First-principles data

We ran r2SCAN meta-GGA on rock-salt LuBi and found that its modulus of rigidity is 40 GPa and its elastic modulus is 99 GPa.

We ran DFT (PBE) on RuBeSi [#43] and found that its computed direct band gap is 1.26 eV.

We ran r2SCAN meta-GGA on Fe2WTe4 [#121] and found that its largest local moment is 2.98 μB, its saturation magnetisation μ_0M_s is 0.00 T and its min(E_non-FM) − EFM is -42 meV per magnetic atom.

We ran GW (G₀W₀@r2SCAN) on Ca3PdBr4 [#164] (start: r²SCAN) and found that its computed energy band gap is 1.78 eV.

We ran HSEsol on RbInSnCl6 [#33] and found that its magnetic moment per atom is 0.00 μB per atom.

When CsRb2Tl3Bi2 [#63] is calculated with DFT (PBE), the cell volume per atom is 47.9 Å3/atom.

When NaAg(CN)2 [#194] is calculated with r2SCAN meta-GGA, the computed energy band gap is 2.80 eV.

When V2W3SiC4 [#187] is calculated with DFT (PBE), the ρ is 11.18 g/cm3, the decomposition energy ΔEd (compound minus competing phases) is 78 meV atom⁻¹, the cohesive energy of the solid is 7.44 eV per atom and the total DOS at the Fermi energy is 0.46 per eV per atom.

We ran DFT (PBE) on pyrite-type PtP2 and found that its magnetic moment per atom is 0.00 μB per atom.

We ran r2SCAN+U on MnCrVO4 [#74] (remark: the magnetic order is undecided) and found that its magnetic moment per atom is 0.14 μB per atom.

We ran r2SCAN+U on K14Co8O23 [#12] and found that its K0 is 40 GPa.

When Ni2Mn2O5(OH)3 [P1] is calculated with r2SCAN+rVV10, the formation enthalpy is -1.50 eV per atom.

We ran r2SCANh on Ba2SiS4 [Pnma] and found that its computed energy band gap is 3.81 eV.

When Mg4Mn2HfO8 [#139] is calculated with r2SCAN+U, the largest local moment is 4.20 μB, the saturation magnetisation μ_0M_s is 0.00 T and the min(E_non-FM) − EFM is -62 meV per magnetic atom.

When Cs3NiO3 [C2/m] is calculated with r2SCAN meta-GGA, the formation enthalpy is -1.27 eV per atom.

When Cs2SrSnI6 [#123] is calculated with r2SCAN+rVV10, the cell volume per atom is 49.4 Å3/atom.

We ran r2SCAN+U fit to orders, mean field on MnO(OH) [P21] (transition: Curie) and found that its mean-field Curie temperature from energy mapping is 162 K.

We ran r2SCAN+U on MnFeAsO6 [#102] and found that its spin polarisation of the current along its most favourable direction is 0.0 %, its maximal altermagnetic spin-splitting energy is 0.00 eV, its average altermagnetic (AM) splitting of opposite-spin bands is 0.000 eV and its altermagnetic (AM) stabilisation energy ΔE = min(E_non-AM) − min(EAM) is -13.6 meV per magnetic atom.

When MnFeIr4 [#123] is calculated with DFT (PBE), the cell volume per atom is 13.7 Å3/atom.

When Pd4SbTe7 [#156] is calculated with r2SCAN meta-GGA, the formation enthalpy is -0.34 eV per atom.

When KMgAs [#129] is calculated with r2SCANh, the computed energy band gap is 2.23 eV.

When LiNbO3-type LiOsO3 is calculated with r2SCAN meta-GGA, the cell volume per atom is 9.8 Å3/atom.

We ran r2SCAN+rVV10 on La2CrVO6 [#14] and found that its cell volume per atom is 11.8 Å3/atom.

We ran derived from G0W0 with the Bethe-Salpeter equation (from r2SCAN) on Li2BaSrH6 [Fm-3m] and found that its computed optical bandgap mismatch relative to a target of 5.2 eV is 1.26 eV.